First-principles data

rev-vdW-DF2 predicts that Zr<sub>2</sub>MoRh(110) surface [Fm-3m, no. 225] (film 6.9 angstroms in thickness) has a WF of 4.48 eV.
r2SCAN predicts that the (11-20) surface of Sc4Ag2CuAl [R-3m] (11.8 Å film) has a WF of 3.74 eV.
r2SCAN predicts that Y<sub>3</sub>ScAg<sub>2</sub>(101) surface [P4/mmm, no. 123] (film 13.6 angstroms in thickness) has a WF of 3.41 eV.
r2SCAN gives selenium incorporated on the tellurium sublattice (5-fold site) in a sheet of InSbTe<sub>2</sub> (1-in-16 replacement) a WF of 4.00 eV.
PBEsol gives a (10-10) slab of MoPd<sub>5</sub> (t<sub>film</sub> ≈ 8 Å, surface ∥ parent {11-20}_hex, Ni replacing the outermost Pd) a WF of 4.93 eV.
WC predicts that BaPdGe<sub>2</sub>(11-20) surface [R-3m, no. 166] (film 8.6 angstroms in thickness) has a WF of 3.26 eV.
HSE06 predicts that TiMnIrSn(110) surface [F-43m, no. 216] (film 6.5 angstroms in thickness) (remark: doubtful) has a WF of 4.45 eV.
LDA predicts that LaIr<sub>4</sub>Ge<sub>6</sub>(001) surface [I-42m, no. 121] (film 13.4 angstroms in thickness) has a WF of 4.94 eV.
r²SCAN+rVV10 gives Zr<sub>3</sub>RhNi<sub>2</sub>Ga<sub>3</sub>(10-10) surface [P-62m, no. 189] (film 12.0 angstroms in thickness) a WF of 4.07 eV.
LDA predicts that a sheet of Hf5Se6Te4 [Cm] (2 layers) has a WF of 5.21 eV.
HSEsol predicts that Y<sub>5</sub>ZrSb<sub>6</sub>(010) surface [C2/m, no. 12] (film 12.8 angstroms in thickness) has a WF of 3.59 eV.
PBEsol predicts that Hf<sub>3</sub>Ti<sub>2</sub>In(010) surface [Cmmm, no. 65] (film 13.2 angstroms in thickness) has a WF of 4.11 eV.
rev-vdW-DF2 predicts that a (100) slab of HfO<sub>2</sub> (roughly 7 Å in thickness, outermost O sites occupied by Se) (remark: doubtful) has a WF of 4.09 eV.
r²SCAN+SOC predicts that the (100) surface of Au2SnBi [Pmmn] (8.8 Å film) has a WF of 4.42 eV.
PBEsol predicts that Sr<sub>2</sub>NiCu(11-20) surface [R3m, no. 160] (film 4.2 angstroms in thickness) has a WF of 2.97 eV.
LDA predicts that Ti<sub>3</sub>MoCo<sub>2</sub>(101) surface [P4/mmm, no. 123] (film 5.7 angstroms in thickness) has a WF of 4.17 eV.